{"formula": "tetragonal AuCe2O4", "sg": "I4/mmm", "xc": "SevenNet-l3i5 (machine-learned potential)", "formation energy per atom [eV/atom]": -2.4}
{"formula": "orthorhombic PbAg2PBr", "sg": "Cmmm", "xc": "PW91", "remark": "doubtful: it includes the strain energy of another functional's geometry", "formation energy per atom [eV/atom]": 0.1}
{"formula": "hexagonal ReNbS4", "sg": "P-6m2", "xc": "PBE+D3(BJ)", "formation energy per atom [eV/atom]": -0.8}
{"formula": "tetragonal Ni2NF", "sg": "P-4m2", "xc": "DFT (PBEsol)", "formation energy per atom [eV/atom]": -0.4}